Q: What does DFT (r2SCAN) give for pyrite-type NiAs2 (space group Pa-3)?
A: The nickel 3d occupation number per atom is 8.7, the mean energy of the filled nickel 3d states measured from the Fermi level is -2.58 eV, the arsenic 4s occupation number per atom is 1.7, the mean energy of the filled arsenic 4s states measured from the Fermi level is -10.94 eV, the arsenic 4p occupation number per atom is 3.4 and the mean energy of the filled arsenic 4p states measured from the Fermi level is -3.52 eV.

Q: What does DFT (r2SCAN) give for Mg3Zr (space group P4/nmm)?
A: The DOS at the Fermi level is 0.55 per eV per atom.